First-principles data

Ru(cyclo-CCHCHCHCH)* → Ru* + cyclo-CCHCHCHCH* on Ru(0001) by rev-vdW-DF2 -> breaking Ru-C bond distance at the TS 2.68 Å, rigid-slab imaginary frequency at the first-order saddle point, given as a positive number 141 cm-1, transition-state net Bader charge of the adsorbate -0.51 e, ZPVE correction to the forward barrier height -0.03 eV